When Cu2O7Sr4 (P2_1/c) is calculated with AMSET without the carriers' screening of phonons (r²SCAN's bands fitted to HSE06's, with spin-orbit coupling), the POP share of the total electron scattering rate at 600 K (pure crystal) is 98 %, the thermoelectric power factor (PF) anisotropy ratio, best/worst axis, with electron doping optimised for the best axis (AMSET, T = 600 K) is 2.7, the (S²σ)_max along the best-performing axis (n-type, T = 600 K, AMSET) is 1.6 μW/(cm K²), the n-type electrical conductivity from AMSET at a carrier density of 10¹⁹ cm⁻³ and T = 600 K is 1 S/cm and the electron drift mobility μ computed using AMSET at a carrier density of 10¹⁹ cm⁻³ and 600 K is 1 cm²/Vs.

When Sc2Se4Zn spinel is calculated with AMSET without the carriers' screening of phonons (r²SCAN's bands fitted to HSE06's, with spin-orbit coupling), the POP share of the total electron scattering rate at 600 K (pure crystal) is 100 %, the thermoelectric power factor (PF) anisotropy ratio, best/worst axis, with electron doping optimised for the best axis (AMSET, T = 600 K) is 1.0, the (S²σ)_max along the best-performing axis (n-type, T = 600 K, AMSET) is 4.0 μW/(cm K²), the n-type electrical conductivity from AMSET at a carrier density of 10¹⁹ cm⁻³ and T = 600 K is 70 S/cm and the electron drift mobility μ computed using AMSET at a carrier density of 10¹⁹ cm⁻³ and 600 K is 43 cm²/Vs.

We ran AMSET without the carriers' screening of phonons (r²SCAN's bands fitted to HSE06's, with spin-orbit coupling) on BiIn3S6 (P21/m) and found that its POP share of the total electron scattering rate at 600 K (pure crystal) is 97 %, its thermoelectric power factor (PF) anisotropy ratio, best/worst axis, with electron doping optimised for the best axis (AMSET, T = 600 K) is 14.8, its (S²σ)_max along the best-performing axis (n-type, T = 600 K, AMSET) is 6.5 μW/(cm K²), its n-type electrical conductivity from AMSET at a carrier density of 10¹⁹ cm⁻³ and T = 600 K is 5 S/cm and its electron drift mobility μ computed using AMSET at a carrier density of 10¹⁹ cm⁻³ and 600 K is 3 cm²/Vs.

When Cu2InAlSe4 (I-4) is calculated with AMSET without the carriers' screening of phonons (r²SCAN's bands fitted to HSE06's, with spin-orbit coupling), the POP share of the total electron scattering rate at 600 K (pure crystal) is 94 %, the thermoelectric power factor (PF) anisotropy ratio, best/worst axis, with electron doping optimised for the best axis (AMSET, T = 600 K) is 1.2, the (S²σ)_max along the best-performing axis (n-type, T = 600 K, AMSET) is 7.4 μW/(cm K²), the n-type electrical conductivity from AMSET at a carrier density of 10¹⁹ cm⁻³ and T = 600 K is 265 S/cm and the electron drift mobility μ computed using AMSET at a carrier density of 10¹⁹ cm⁻³ and 600 K is 165 cm²/Vs.

When Rb2ZrTe3 (P21/c) is calculated with AMSET without the carriers' screening of phonons (r²SCAN's bands fitted to HSE06's, with spin-orbit coupling), the POP share of the total electron scattering rate at 600 K (pure crystal) is 89 %, the thermoelectric power factor (PF) anisotropy ratio, best/worst axis, with electron doping optimised for the best axis (AMSET, T = 600 K) is 104.9, the (S²σ)_max along the best-performing axis (n-type, T = 600 K, AMSET) is 12.2 μW/(cm K²), the n-type electrical conductivity from AMSET at a carrier density of 10¹⁹ cm⁻³ and T = 600 K is 11 S/cm and the electron drift mobility μ computed using AMSET at a carrier density of 10¹⁹ cm⁻³ and 600 K is 7 cm²/Vs.

We ran AMSET without the carriers' screening of phonons (r²SCAN's bands fitted to HSE06's, with spin-orbit coupling) on AuK2Sb (Cmcm) and found that its POP share of the total electron scattering rate at 600 K (pure crystal) is 97 %, its thermoelectric power factor (PF) anisotropy ratio, best/worst axis, with electron doping optimised for the best axis (AMSET, T = 600 K) is 44.6, its (S²σ)_max along the best-performing axis (n-type, T = 600 K, AMSET) is 14.0 μW/(cm K²), its n-type electrical conductivity from AMSET at a carrier density of 10¹⁹ cm⁻³ and T = 600 K is 27 S/cm and its electron drift mobility μ computed using AMSET at a carrier density of 10¹⁹ cm⁻³ and 600 K is 17 cm²/Vs.

We ran AMSET without the carriers' screening of phonons (r²SCAN's bands fitted to HSE06's, with spin-orbit coupling) on Ag2HgGeSe2S2 (C2) and found that its POP share of the total electron scattering rate at 600 K (pure crystal) is 95 %, its thermoelectric power factor (PF) anisotropy ratio, best/worst axis, with electron doping optimised for the best axis (AMSET, T = 600 K) is 1.2, its (S²σ)_max along the best-performing axis (n-type, T = 600 K, AMSET) is 4.0 μW/(cm K²), its n-type electrical conductivity from AMSET at a carrier density of 10¹⁹ cm⁻³ and T = 600 K is 169 S/cm and its electron drift mobility μ computed using AMSET at a carrier density of 10¹⁹ cm⁻³ and 600 K is 106 cm²/Vs.

We ran AMSET without the carriers' screening of phonons (r²SCAN's bands fitted to HSE06's, with spin-orbit coupling) on BiSbTe3 (P21/m) (temperature: 600, bands: hse06, carriers: electrons, doping: 19) and found that its POP share of the total electron scattering rate at 600 K (pure crystal) is 85 %, its polar optical phonon scattering rate of electrons in the pure crystal at 600 K is 51.1 per ps, its n-type electrical conductivity from AMSET at a carrier density of 10¹⁹ cm⁻³ and T = 600 K is 333 S/cm and its AMSET thermopower at n = 10¹⁹ cm⁻³ and T = 600 K is -151 μV K⁻¹.